r2SCAN gives the (11$\bar{2}$0) facet of hexagonal Zn$_{3}$Zr (space group P6$_{3}$/mmc, #194) a WF of 4.36 eV.
r2SCAN+rVV10 predicts that tetragonal BiLa$_{2}$N (space group P4/nmm, #129) has a total magnetic moment per atom of 0.00 Bohr magnetons per atom.
HSE06 predicts that tetragonal CuAg$_{2}$PSe$_{4}$ (space group I$\bar{4}$, #82) has a calculated bandgap energy of 1.29 eV.
r2SCAN+rVV10 predicts that LaZrTa3O11 (space group C2) has a calculated bandgap energy of 3.87 eV.
r2SCAN+rVV10 gives Zn2P2S6 (space group C2/m) a volume per atom of 19.8 Å³ per atom.
GW (G0W0 from r2SCAN) predicts that cubic Al$_{5}$La$_{3}$O$_{12}$ (space group Ia$\bar{3}$d, #230) (start: r²SCAN) has a calculated bandgap energy of 6.12 eV.
r2SCAN predicts that BeSe (space group P63/mmc) has a total magnetic moment per atom of 0.00 Bohr magnetons per atom.
HSE06 predicts that diopside (CaMgSi2O6) (space group C2/c) has a calculated bandgap energy of 6.96 eV.
r2SCAN predicts that trigonal TiHfN (space group P3m1, #156) has a shear modulus μ of 79 GPa and a Young's modulus E of 206 GPa.
r2SCAN+DMFT at 600 K with a fixed double counting gives rhombohedral Co$_{8}$MnHf$_{3}$ (space group R3m, #160) (double counting: fixed, kelvin: 600) a magnetic-ion share of the DMFT DOS at the gap edge where that share is smaller (0 if gapless or if a wide band sets the gap) of 0.00 %.
HSE06 gives cubic Mo$_{4}$GaTe$_{4}$Se$_{4}$ (space group F$\bar{4}$3m, #216) a calculated smallest direct band-gap energy E$_{g}$,dir of 0.98 eV.
HSE06 predicts that orthorhombic Nb$_{8}$Ta$_{3}$SbO$_{28}$F$_{4}$ (space group Cmmm, #65) has a total magnetic moment per atom of 0.00 Bohr magnetons per atom.